With DFT-r2SCAN, we obtain for an ordered alloy with gallium at a site fraction x = 1/4 on the indium sublattice of InP (indium phosphide) (F-43m, #216) (cell formula In₃GaP₄, SG P-43m, charge 0, tensile axis [111], other σij = 0) a [1-10] lateral strain at a longitudinal tensile strain of 1% of -0.2 %, a [1-10] lateral strain at a longitudinal tensile strain of 2.5% of -0.5 %, a [1-10] lateral strain at a longitudinal tensile strain of 5% of -0.9 %, a [1-10] lateral strain at a longitudinal tensile strain of 7.5% of -1.3 %, a [1-10] lateral strain at a longitudinal tensile strain of 10% of -1.6 % and a [1-10] lateral strain at a longitudinal tensile strain of 12.5% of -1.8 %.

Calculations on Al (Fm-3m) (under a constant hydrostatic tension of 2 GPa, in tension along [100], other stresses relaxed, stress and strain counted from the hydrostatic state) with DFT-r2SCAN yield a [010] lateral strain at a longitudinal tensile strain of 15% of -3.0 % and a [010] lateral strain at a longitudinal tensile strain of 17.5% of -3.3 %.

With DFT-r2SCAN, we obtain for hexagonal SiC (silicon carbide) (P6₃mc, #186) (4H, uniaxial tensile stress along [10-10]) a [-12-10] lateral strain at a longitudinal tensile strain of 15% of -1.3 %, a [-12-10] lateral strain at a longitudinal tensile strain of 17.5% of -1.3 %, a [-12-10] lateral strain at a longitudinal tensile strain of 18.8% of -1.3 % and a [-12-10] lateral strain at a longitudinal tensile strain of 20% of -1.3 %.

Calculations on monoclinic Ga₂O₃ (gallium oxide) (C2/m, #12) (monoclinic β-gallia structure with a > c > b and β = 104°, tensile loading in the [10-1] direction, all other stresses zero) with DFT-r2SCAN (remark: past the first instability in r2SCAN) yield a transverse strain perpendicular to the loading direction and to [010] at 10% tensile strain of -2.2 %, a transverse strain perpendicular to the loading direction and to [010] at 10.6% tensile strain of -2.1 %, a transverse strain perpendicular to the loading direction and to [010] at 11.2% tensile strain of -1.9 % and a transverse strain perpendicular to the loading direction and to [010] at 12.5% tensile strain of -1.1 %.

With DFT-r2SCAN, we obtain for cubic TiN (titanium nitride) (Fm-3m, #225) (under [111] uniaxial compressive stress) a transverse strain perpendicular to the loading direction and to [1-10] at 0.8% compressive strain of 0.2 %, a transverse strain perpendicular to the loading direction and to [1-10] at 2% compressive strain of 0.5 %, a transverse strain perpendicular to the loading direction and to [1-10] at 4% compressive strain of 1.1 %, a transverse strain perpendicular to the loading direction and to [1-10] at 6% compressive strain of 1.7 %, a transverse strain perpendicular to the loading direction and to [1-10] at 8% compressive strain of 2.3 % and a transverse strain perpendicular to the loading direction and to [1-10] at 10% compressive strain of 2.9 %.

Calculations on cubic Ta (tantalum) (Im-3m, #229) (stretched along [100], otherwise unconstrained) with DFT-r2SCAN yield a [010] lateral strain at a longitudinal tensile strain of 15% of -5.0 %, a [010] lateral strain at a longitudinal tensile strain of 16.4% of -5.4 %, a [010] lateral strain at a longitudinal tensile strain of 17.5% of -5.8 %, a [010] lateral strain at a longitudinal tensile strain of 18.1% of -6.0 %, a [010] lateral strain at a longitudinal tensile strain of 18.8% of -6.2 % and a [010] lateral strain at a longitudinal tensile strain of 20% of -6.7 %.

With DFT-r2SCAN, we obtain for hexagonal Ru (ruthenium) (P6₃/mmc, #194) (stretched along [0001] with all other stress components relaxed to a constant 8 GPa hydrostatic pressure, stress and strain in excess of their hydrostatic values) a [2-1-10] lateral strain at a longitudinal tensile strain of 1% of -0.2 %, a [2-1-10] lateral strain at a longitudinal tensile strain of 2.5% of -0.6 %, a [2-1-10] lateral strain at a longitudinal tensile strain of 5% of -1.0 % and a [2-1-10] lateral strain at a longitudinal tensile strain of 7.5% of -1.4 %.

Calculations on GaN (P63mc) (wurtzite structure, under a constant hydrostatic tension of 2 GPa, in tension along [0001], other stresses relaxed, stress and strain counted from the hydrostatic state) with DFT-r2SCAN yield a [2-1-10] lateral strain at a longitudinal tensile strain of 13.2% of -1.1 %, a [2-1-10] lateral strain at a longitudinal tensile strain of 13.8% of -1.1 %, a [2-1-10] lateral strain at a longitudinal tensile strain of 14.4% of -1.1 % and a [2-1-10] lateral strain at a longitudinal tensile strain of 15% of -1.0 %.

Calculations on trigonal SiO₂ (silica) (P3₁21, #152) (α-quartz structure, uniaxial tension along [2-1-10], all other stress components relaxed) with DFT-r2SCAN yield a transverse strain perpendicular to the loading direction and to [01-10] at 15% tensile strain of -5.1 %, a transverse strain perpendicular to the loading direction and to [01-10] at 17.5% tensile strain of -6.3 %, a transverse strain perpendicular to the loading direction and to [01-10] at 20% tensile strain of -7.5 %, a transverse strain perpendicular to the loading direction and to [01-10] at 22.5% tensile strain of -8.6 %, a transverse strain perpendicular to the loading direction and to [01-10] at 25% tensile strain of -9.7 % and a transverse strain perpendicular to the loading direction and to [01-10] at 27.5% tensile strain of -10.9 %.

Calculations on cubic RuSi (ruthenium monosilicide) (Pm-3m, #221) (stretched along [100], otherwise unconstrained) with DFT-r2SCAN (remark: past the first instability in r2SCAN) yield a transverse strain perpendicular to the loading direction and to [010] at 8.8% tensile strain of -2.0 %, a transverse strain perpendicular to the loading direction and to [010] at 10% tensile strain of -2.3 %, a transverse strain perpendicular to the loading direction and to [010] at 10.9% tensile strain of -2.7 %, a transverse strain perpendicular to the loading direction and to [010] at 12.5% tensile strain of -3.2 % and a transverse strain perpendicular to the loading direction and to [010] at 15% tensile strain of -4.2 %.

Calculations on cubic Si (silicon) (Fd-3m, #227) (stretched along [100] with all other stress components relaxed to a constant 8 GPa hydrostatic pressure, stress and strain in excess of their hydrostatic values) with DFT-r2SCAN (remark: past the first instability in r2SCAN) yield a [010] lateral strain at a longitudinal tensile strain of 22.5% of -5.4 %, a [010] lateral strain at a longitudinal tensile strain of 23.8% of -6.1 %, a [010] lateral strain at a longitudinal tensile strain of 25% of -6.7 %, a [010] lateral strain at a longitudinal tensile strain of 26.2% of -7.6 % and a [010] lateral strain at a longitudinal tensile strain of 27.5% of -8.5 %.

Calculations on cubic CoSi₂ (cobalt disilicide) (Fm-3m, #225) (CaF2-type, [100] compression, all other stresses relaxed to zero) with DFT-r2SCAN yield a transverse strain perpendicular to the loading direction and to [010] at 12% compressive strain of 4.7 %.

Calculations on tetragonal MoSi₂ (molybdenum disilicide) (I4/mmm, #139) (C11b-type structure, tensile axis [111], uniaxial stress state) with DFT-r2SCAN (remark: past the first instability in r2SCAN) yield a transverse strain perpendicular to the loading direction and to [1-10] at 12.5% tensile strain of -1.2 %, a transverse strain perpendicular to the loading direction and to [1-10] at 15% tensile strain of -1.4 %, a transverse strain perpendicular to the loading direction and to [1-10] at 16.3% tensile strain of -1.6 %, a transverse strain perpendicular to the loading direction and to [1-10] at 16.9% tensile strain of -1.7 %, a transverse strain perpendicular to the loading direction and to [1-10] at 17.5% tensile strain of -1.8 % and a transverse strain perpendicular to the loading direction and to [1-10] at 18.1% tensile strain of -1.9 %.

With DFT-r2SCAN, we obtain for Si3N4 (P63/m) (β-Si3N4-type structure, in tension along [10-10], other stresses relaxed) a transverse strain perpendicular to the loading direction and to [0001] at 1% tensile strain of -0.4 %, a transverse strain perpendicular to the loading direction and to [0001] at 2.5% tensile strain of -1.0 %, a transverse strain perpendicular to the loading direction and to [0001] at 5% tensile strain of -2.0 %, a transverse strain perpendicular to the loading direction and to [0001] at 7.5% tensile strain of -3.0 %, a transverse strain perpendicular to the loading direction and to [0001] at 10% tensile strain of -3.9 % and a transverse strain perpendicular to the loading direction and to [0001] at 12.5% tensile strain of -4.7 %.

With DFT-r2SCAN, we obtain for cubic Rh (rhodium) (Fm-3m, #225) (stretched along [100], otherwise unconstrained) (remark: run without spin, though a magnetic state lies lower at the highest stress; past the first instability in r2SCAN) a transverse strain perpendicular to the loading direction and to [010] at 12.5% tensile strain of -3.0 %, a transverse strain perpendicular to the loading direction and to [010] at 15% tensile strain of -3.6 %, a transverse strain perpendicular to the loading direction and to [010] at 17.5% tensile strain of -4.2 %, a transverse strain perpendicular to the loading direction and to [010] at 20% tensile strain of -4.7 %, a transverse strain perpendicular to the loading direction and to [010] at 22.5% tensile strain of -5.1 % and a transverse strain perpendicular to the loading direction and to [010] at 25% tensile strain of -5.5 %.

Calculations on tetragonal WSi₂ (tungsten disilicide) (I4/mmm, #139) (C11b crystal, pulled along [100], hydrostatic confining pressure held at 4 GPa, other stresses relaxed, stress and strain exclude the hydrostatic preload) with DFT-r2SCAN yield a [010] lateral strain at a longitudinal tensile strain of 1% of -0.2 %, a [010] lateral strain at a longitudinal tensile strain of 2.5% of -0.6 %, a [010] lateral strain at a longitudinal tensile strain of 5% of -1.2 %, a [010] lateral strain at a longitudinal tensile strain of 7.5% of -1.8 %, a [010] lateral strain at a longitudinal tensile strain of 10% of -2.4 % and a [010] lateral strain at a longitudinal tensile strain of 12.5% of -3.0 %.